SbNbS$_4$ (space group #10), sheet, 3-layer
functional: GGA-PBE
electronic density of states near the Fermi level (within about 0.2 eV): 0.174 states/eV per atom

Al$_4$Sr (space group #139), (100)-oriented surface, 8.8 Å slab
functional: r²SCAN+D4
electronic density of states near the Fermi level (within about 0.2 eV): 0.383 states/eV per atom

hcp Ag (space group P63/mmc), (10-10) surface, 9.9 Å film
functional: WC
electronic density of states near the Fermi level (within about 0.2 eV): 0.289 states/eV per atom

Zr2NbMoC4 (space group C2/m), (010) surface, 8.0 Å film
functional: r²SCAN
electronic density of states near the Fermi level (within about 0.2 eV): 0.362 states/eV per atom

potassium, (111) film, ~12 Å thick
functional: GGA-PBE
remark: doubtful
electronic density of states near the Fermi level (within about 0.2 eV): 0.878 states/eV per atom

anti-CdI2-type dititanium oxide, (10$\bar{1}$0)-oriented surface, 7.7 Å slab
functional: GGA-PBE
electronic density of states near the Fermi level (within about 0.2 eV): 1.467 states/eV per atom

iridium ditelluride (space group #12)
functional: RPBE
electronic density of states near the Fermi level (within about 0.2 eV): 0.195 states/eV per atom

rocksalt indium phosphide (space group #225), (110)-oriented surface, 7.7 Å slab
functional: GGA-PBEsol
electronic density of states near the Fermi level (within about 0.2 eV): 0.335 states/eV per atom

B$_2$CTe (space group #156), sheet, 5-layer
functional: vdW-DF2
remark: doubtful: differences from other cells or methods may come from unequal k-meshes, smearings or other settings
electronic density of states near the Fermi level (within about 0.2 eV): 0.233 states/eV per atom

alpha-iron, (111)-oriented surface, 4.8 Å slab
functional: optB88-vdW
electronic density of states near the Fermi level (within about 0.2 eV): 1.428 states/eV per atom
near-E$_F$ spin polarization: -10.31 %
maximum local spin moment: 2.889 Bohr magnetons

PtBaSi, (001) film, with a thickness of about 10 Å, orientation given in the ordered crystal's own axes
functional: GGA-PBEsol
electronic density of states near the Fermi level (within about 0.2 eV): 0.527 states/eV per atom

MnP-type nickel monosilicide
functional: r²SCAN
electronic density of states near the Fermi level (within about 0.2 eV): 0.258 states/eV per atom

ordered Ta$_{0.5}$Nb$_{0.5}$C (space group #12), (100)-oriented surface, 11.0 Å slab
functional: GGA-PBE
electronic density of states near the Fermi level (within about 0.2 eV): 0.379 states/eV per atom

NaAlGe (space group P4/nmm), (100) surface, 10.4 Å film
functional: GGA-PBEsol
electronic density of states near the Fermi level (within about 0.2 eV): 0.180 states/eV per atom

AlMnVB$_2$ (space group #38), (010)-oriented surface, 4.4 Å slab
functional: GGA-PBEsol
remark: doubtful
electronic density of states near the Fermi level (within about 0.2 eV): 1.212 states/eV per atom

HfSTe (space group P3m1), sheet, 1 layer
functional: PBE+D3(BJ)
electronic density of states near the Fermi level (within about 0.2 eV): 0.224 states/eV per atom

anti-NiAs-type niobium nitride
functional: r²SCAN
electronic density of states near the Fermi level (within about 0.2 eV): 0.174 states/eV per atom
⟨v$_F$⟩: 4.848 10⁵ m/s

MoTiC (space group #156)
functional: LDA
electronic density of states near the Fermi level (within about 0.2 eV): 0.648 states/eV per atom
⟨v$_F$⟩: 2.011 10⁵ m/s

3R-tantalum disulfide (space group #160)
functional: WC
electronic density of states near the Fermi level (within about 0.2 eV): 0.733 states/eV per atom
⟨v$_F$⟩: 2.796 10⁵ m/s

In$_4$GaAs$_2$Bi$_3$ (space group #119), (100)-oriented surface, 6.9 Å slab
functional: GGA-PBE
remark: doubtful
electronic density of states near the Fermi level (within about 0.2 eV): 0.147 states/eV per atom

NiCoGeSi (space group #31), (010)-oriented surface, 5.3 Å slab
functional: r²SCAN
electronic density of states near the Fermi level (within about 0.2 eV): 0.989 states/eV per atom

In$_2$Pd, (010) film, thickness ≈ 7 Å, indexed as {100} in the underlying tetragonal cell, Sn substituted for the outermost In
functional: r²SCAN
remark: doubtful
electronic density of states near the Fermi level (within about 0.2 eV): 0.422 states/eV per atom

WTi (space group #65), (100)-oriented surface, 9.4 Å slab
functional: GGA-PBEsol
electronic density of states near the Fermi level (within about 0.2 eV): 1.396 states/eV per atom

nickel monoaluminide (space group #12), (100)-oriented surface, 5.3 Å slab
functional: GGA-PBEsol
electronic density of states near the Fermi level (within about 0.2 eV): 0.701 states/eV per atom